First-principles data

## Ir2NiSi2 [P3m1]
PET-OMat-S (machine-learned potential) results
E_f: -0.2 eV per atom